r2SCAN meta-GGA gives RbZn2(BO3)Br2 [R32, rhombohedral] (at 300 K) a lattice thermal conductivity (a) of 1.3 W/(m K), a lattice thermal conductivity (b) of 1.3 W/(m K) and a lattice thermal conductivity (c) of 0.74 W/(m K).

r²SCAN with HSE06 band edges gives Mn_Zn in ordered ZnSe0.75S0.25 [P-43m, cubic] (in the growth that favours it most) a formation energy with Fermi level at valence band top (charge +2) of 0.67 eV, a formation energy with Fermi level at valence band top (charge +1) of 0.20 eV and a formation energy with Fermi level at valence band top (charge 0) of 0.18 eV.

r²SCAN with spin–orbit coupling gives AgSbTeO6 [P-31c, trigonal] (remark: The undoped crystal's own electrons and holes change the coefficient by 10 μV/K or more up to 10¹⁸ per cm³ at 600 K and up to 10²⁰ at 900 K, and the second set's often at heavier doping and lower temperature too. Those values, of which some even have their sign reversed, hang on the gap, and on giving electrons and holes the same relaxation time. r2SCAN usually makes a gap too narrow. HSE06 gives these bands a gap of 1.85 eV) a undoped Seebeck coefficient (c, 900 K) of -172 μV/K.

r²SCAN with spin–orbit coupling predicts that BaNiTiS3 [Cmcm] has an orbital moments (spins along c, Ni) of 0.021 μB and an orbital moments (spins along b, Ni) of 0.016 μB.

HSE06 with spin–orbit coupling predicts that holes in ZnS [P63mc, hexagonal] has a Seebeck coefficient at 300 K (doping 1e+18 per cm³) of 543 μV/K, a Seebeck coefficient at 300 K (doping 1e+19 per cm³) of 348 μV/K, a Seebeck coefficient at 300 K (doping 1e+20 per cm³) of 178 μV/K and a Seebeck coefficient at 300 K (doping 1e+21 per cm³) of 63 μV/K.

r2SCAN meta-GGA predicts that Ni3PdPt [C2/m, monoclinic] has a field gradient Vzz (Pt) of -2.72 ×10²¹ V/m² and a field gradient's asymmetry (Pt) of 0.68.

r²SCAN with spin–orbit coupling gives Ni2Pt4Cu3 [C2/m, monoclinic] an orbital moments (spins along b, Ni) of 0.019 μB and an orbital moments (spins along [1 0 0.31], Ni) of 0.036 μB.

HSE06 with spin–orbit coupling gives InP0.5Sb0.5/AlSb on InP0.5Sb0.5(001) an electron barrier from the first layer into the second of 0.970 eV, a hole barrier from the first layer into the second of 0.068 eV and a calculated first layer's gap of 0.432 eV.

r2SCAN meta-GGA predicts that MgNiFe4O8 [R3m, rhombohedral] has a Curie temperature of 413 K, a spin wave stiffness of 163 meV Å² and an exchange stiffness of 5.3 pJ/m.

r²SCAN with HSE06 band edges gives N_O in Ge3O4 [P42/mbc, tetragonal] (site 8h at 0.1 0.62 0, in the growth that favours it most) (remark: further charges may be stable) a formation energy with Fermi level in mid gap of 0.88 eV.

r2SCAN meta-GGA predicts that IrPtAg [P4/nmm, tetragonal] has a field gradient Vzz (Ag) of -0.12 ×10²¹ V/m².

r2SCAN meta-GGA predicts that ordered BeTe0.6Se0.4 [I-4m2, tetragonal] has a rms displacement along one axis at 298 K (Be) of 0.098 Å, a rms displacement along one axis at 298 K (Te) of 0.081 Å and a rms displacement along one axis at 298 K (Se) of 0.080 Å.

r²SCAN+U predicts that MnPdF6 [R-3, rhombohedral] has a mean Bader basin volume (Mn) of 6.3 Å³, a mean Bader basin volume (Pd) of 14.2 Å³ and a mean Bader basin volume (F) of 13.1 Å³.

r²SCAN+rVV10 with HSE06 band edges predicts that a cubic NbO(110)/SiO2(100) [P41212] Schottky contact (remark: this method failed a lab check: a barrier's change between two metals on one substrate) has an electron barrier of 2.68 eV and a hole barrier of 4.87 eV.

r2SCAN meta-GGA predicts that Y2NiAuAl4 [Amm2, orthorhombic] has a quadrupole coupling size (Au) of 208 MHz and a highest NQR line (Au) of 104 MHz.

r2SCAN meta-GGA gives Y2AuZn5 [Cmcm] a field gradient Vzz (Au) of 25.7 ×10²¹ V/m², a field gradient's asymmetry (Au) of 0.17, a quadrupole coupling size (Au) of 340 MHz and a highest NQR line (Au) of 171 MHz.